First-principles data

According to DFT (r2SCAN), rock-salt NaCl (Fm-3m) has a shear modulus of elasticity of 17 GPa and an E of 42 GPa. As measured, it has a shear modulus of 14.7 GPa (halite, 298 K) and a Young's modulus of 40.1 GPa. At the r2SCAN+rVV10 level, antiperovskite OSnSr3 shows a shear modulus of elasticity of 41.6 GPa and an E of 98 GPa. According to DFT-PBEsol, OPb3Zr5 (P63/mcm, no. 193) has a shear modulus of elasticity of 58 GPa and an E of 150 GPa. According to DFT (r2SCAN), chalcopyrite AlCuTe2 has a shear modulus of elasticity of 27 GPa and an E of 70 GPa. According to DFT (r2SCAN), Fe5Ge2 (R-3m, no. 166) has a shear modulus of elasticity of 60 GPa and an E of 158 GPa. According to DFT (r2SCAN), CuH2Pd3 (Cmmm, no. 65) has a shear modulus of elasticity of 48 GPa and an E of 132 GPa. According to r2SCAN+rVV10, Cl6SnTl2 (Fm-3m, no. 225) has a shear modulus of elasticity of 12 GPa and an E of 30 GPa. According to r2SCAN+rVV10, calcite-type BO3Sc (R-3c, no. 167) has a shear modulus of elasticity of 86.9 GPa and an E of 225 GPa.